Computed values

r2SCAN+rVV10 gives the etch step COF2(g) → COF (on 1 As) + F (on 1 In) (COF2 breaking its C-F bond) on unpassivated InAs(110) surface (periodic surface cell, 1.57 nm² in area) a ΔZPE of adsorption before reaction of 0.02 eV and a zero-point correction to ΔE_r, infinitely separated reactants to product of -0.04 eV. r2SCAN+rVV10 predicts that the reaction OH* + EtOH → OEt* + H2O (surface group's replacement) on hydroxylated wurtzite ZnO(0001) surface with a bridging OH density of 5.6 nm⁻² (slab model with a 1.08 nm² lateral cell) (remark: a more strongly bound state lies off this path; the polar slab has an unscreened field) has a zero-point correction to E_ads before reaction of 0.00 eV. r2SCAN+rVV10 gives the reaction O-H* + SiH3(NiPr2) → O-SiH3* + HNiPr2 (first ligand exchange) on AlN(10-10), with one OH on each top Al and one H on each top N (0.93 nm² cell) a zero-point correction to E_ads before reaction of 0.01 eV and a ZPE contribution to the overall reaction energy, with reactants and products both at infinite separation of 0.04 eV. r2SCAN+rVV10 gives the etch step (*Si)2(*SiCl)SiCl + Cl(g) → (*Si)(*SiCl)SiCl2 + *Si• (Cl• breaking the Si-Si back bond; biaxially strained by +2%) on mono-Cl-terminated Si(100)-(2×1) (one Cl bonded to each dimer atom) (periodic surface cell, 1.23 nm² in area) (remark: without the halogen atom's spin-orbit coupling) a ΔZPE of adsorption before reaction of 0.01 eV and a zero-point correction to ΔE_r, infinitely separated reactants to product of 0.03 eV. r2SCAN+rVV10 gives the etch step *GaF + F2(g) → *GaF-F + F (on 1 As), where F is shared with Ga (F2 splitting its F-F bond; once the site has reacted with 1 F2) on bare GaAs(110) (1.35 nm² cell) a ΔZPE for reactant adsorption of 0.01 eV and a zero-point term in the energy of reaction, referenced to the separated reactants of 0.03 eV. r2SCAN+rVV10 gives the etch step (*N)2(*NH)Si(NH2) + HF(g) → (*N)2SiF(NH2)···*NH2 (HF adding across the Si-N back bond (to *NH), with a neighbouring group of the surface as the proton's relay) on non-crystalline Si3N4 with surface concentrations [NH2] = 4.3 nm⁻² and [NH] = 4.3 nm⁻² (Si with initial-state bonds to N at 1.71, 1.71, 1.81 and 1.85 Å, in a 1.16 nm² cell) (remark: a proton is already shared or passed in the adsorbed state; one patch of a glass that a learned potential made; one site of one small amorphous model; the surface is metastable, as it has a lower form) a ΔZPE for reactant adsorption of 0.12 eV. r2SCAN+rVV10 predicts that the reaction NH3 → NH2* + H* (dissociative adsorption) on bare MgO(100) (1.41 nm² cell) has a zero-point correction to E_ads before reaction of 0.08 eV. r2SCAN+rVV10 gives the reaction O-H* + Ti(NMe2)4 → O-Ti(NMe2)3* + HNMe2 (first ligand exchange) on GaN(0001) with θ(OH) = 0.75 and θ(H2O) = 0.25 per top-layer Ga atom (slab model with a 1.05 nm² lateral cell) (remark: the polar slab has an unscreened field) a zero-point correction to E_ads before reaction of -0.01 eV. r2SCAN+rVV10 gives the ligand transfer F* + AlH(CH3)2 → H* + AlF(CH3)2, which hands H to a top In atom (originally bonded to 6 F) on (01-12) surface of InF3 (periodic surface cell, 1.17 nm² in area) a ΔZPE of adsorption before reaction of 0.08 eV and a ZPE(separated products) − ZPE(separated reactants) of 0.01 eV. r2SCAN+rVV10 predicts that the ligand transfer F* + TiCl4 → Cl* + TiFCl3, which hands Cl to a top Ga atom (originally bonded to 5 F) on non-crystalline GaF3 (periodic surface cell, 1.39 nm² in area) (remark: a ligand has nearly transferred in the adsorbed state; one site of one small amorphous model) has a ΔZPE of adsorption before reaction of 0.04 eV. r2SCAN+rVV10 gives the ligand transfer F* + HCl → Cl* + HF, which hands Cl to a top Sn atom (originally bonded to 6 F) on SnF4(001) (1.65 nm² cell) a ΔZPE of adsorption before reaction of 0.05 eV and a ZPE(separated products) − ZPE(separated reactants) of 0.04 eV. r2SCAN+rVV10 gives the etch step COF2(g) → COF (on 1 O and 1 Zr) + F (on 2 Zr), with the surface's Zr-O and Zr-O formed, and Zr-O parted (COF2 breaking its C-F bond) on clean monoclinic ZrO2(001) surface (periodic surface cell, 1.07 nm² in area) (remark: the surface is metastable, as it has a lower form) a ΔZPE of adsorption before reaction of 0.04 eV and a zero-point correction to ΔE_r, infinitely separated reactants to product of 0.07 eV.